Computed values

[r2SCAN] hcp cobalt (P6₃/mmc), uniaxial [11̄00] strain of +2%, laterally clamped (remark: doubtful: the result may have an error that comes from the set-up or the analysis): lowest q = 0 optical phonon frequency ν_opt (minus sign if imaginary) = -294.4 cm⁻¹
[MACE-MPA-0 (machine-learned potential)] monoclinic Mo₅NbTa₂ (C2/m): lowest q = 0 optical phonon frequency ν_opt (minus sign if imaginary) = 126.5 cm⁻¹
[PBEsol] KLi2BiS4 (I-42m): lowest q = 0 optical phonon frequency ν_opt (minus sign if imaginary) = 78.50 cm⁻¹
[PBEsol] monoclinic InCu₃Y₂ (Cm): lowest q = 0 optical phonon frequency ν_opt (minus sign if imaginary) = 87.81 cm⁻¹, electron-phonon coupling constant λ = 0.603, electronic mean free path ℓ at 300 K = 3.335 nm
[PET-OMat-S (machine-learned potential)] cubic PdMoHf₂ (Fm3̄m): lowest q = 0 optical phonon frequency ν_opt (minus sign if imaginary) = 137.2 cm⁻¹
[PBEsol] Cu3AuAl4 (P4/mmm): lowest q = 0 optical phonon frequency ν_opt (minus sign if imaginary) = 37.28 cm⁻¹
[PBEsol] tetragonal YMgNO (P4/mmm): lowest q = 0 optical phonon frequency ν_opt (minus sign if imaginary) = -54.56 cm⁻¹
[PBEsol] cubic GaInKNaF₆ (F4̄3m), strained +1.5% in shear between [001] and [110]: lowest q = 0 optical phonon frequency ν_opt (minus sign if imaginary) = -27.15 cm⁻¹
[PBEsol] FeSnF6 (R-3): lowest q = 0 optical phonon frequency ν_opt (minus sign if imaginary) = 89.57 cm⁻¹
[HSE06+D3] triclinic NO₂ (nitrogen dioxide) (P1̄), under an applied pressure of 8 GPa: lowest q = 0 optical phonon frequency ν_opt (minus sign if imaginary) = 129.8 cm⁻¹
[PBEsol] monoclinic In₂BaTeSe₃ (C2), (100)-plane biaxial strain: -3%, cell clamped out of plane: lowest q = 0 optical phonon frequency ν_opt (minus sign if imaginary) = 24.94 cm⁻¹, mean electronic dielectric constant ε∞ = 8.071, directionally averaged long-wavelength refractive index = 2.841
[r2SCAN] scheelite-type HfSiO4 (I41/a): lowest q = 0 optical phonon frequency ν_opt (minus sign if imaginary) = 151.1 cm⁻¹, mean electronic dielectric constant ε∞ = 4.024, directionally averaged long-wavelength refractive index = 2.006, birefringence (ne − no) = -0.013 [measured: HfSiO4 (phase not stated): electronic permittivity = 3.8]
[PET-OMat-S+D3(BJ) (machine-learned potential)] rhombohedral ZnMg₃Se₂Te₂ (R3m): lowest q = 0 optical phonon frequency ν_opt (minus sign if imaginary) = 29.33 cm⁻¹
[HSE06] Ti3InN (Pm-3m): lowest q = 0 optical phonon frequency ν_opt (minus sign if imaginary) = 114.3 cm⁻¹
[SevenNet-l3i5 (machine-learned potential)] SnGe5 (P3m1), at 6 GPa: lowest q = 0 optical phonon frequency ν_opt (minus sign if imaginary) = 41.97 cm⁻¹
[r2SCAN] orthorhombic Sn₄SiGe₃ (Pmm2): lowest q = 0 optical phonon frequency ν_opt (minus sign if imaginary) = 34.75 cm⁻¹
[r2SCAN] rhombohedral Al₃GaBAs₅ (R3m): lowest q = 0 optical phonon frequency ν_opt (minus sign if imaginary) = 50.70 cm⁻¹
[PET-OMAD-S+D3(BJ) (machine-learned potential)] hexagonal Mo₃WSe₈ (P6̄m2): lowest q = 0 optical phonon frequency ν_opt (minus sign if imaginary) = 21.92 cm⁻¹
[PBEsol] Cs2K2Mg4Bi3Sb (I4mm): lowest q = 0 optical phonon frequency ν_opt (minus sign if imaginary) = 50.93 cm⁻¹
[rVV10] triclinic In₃TlH₄O₄ (P1): lowest q = 0 optical phonon frequency ν_opt (minus sign if imaginary) = 36.21 cm⁻¹
[MACE-MPA-0 (machine-learned potential)] tetragonal RuLaBaO₄ (I4mm): lowest q = 0 optical phonon frequency ν_opt (minus sign if imaginary) = 21.95 cm⁻¹
[SevenNet-l3i5 (machine-learned potential)] monoclinic PbHgK₂O₄ (P2/m): lowest q = 0 optical phonon frequency ν_opt (minus sign if imaginary) = 52.74 cm⁻¹
[PBEsol] orthorhombic Cu₂AgPS₄ (Pmn2₁), uniaxial [010] strain of +2.4%, laterally clamped: lowest q = 0 optical phonon frequency ν_opt (minus sign if imaginary) = 43.20 cm⁻¹
[r2SCAN] tetragonal InBa₂O₃Cl (P4/nmm): lowest q = 0 optical phonon frequency ν_opt (minus sign if imaginary) = 40.30 cm⁻¹, mean electronic dielectric constant ε∞ = 3.820, directionally averaged long-wavelength refractive index = 1.954, birefringence (ne − no) = -0.021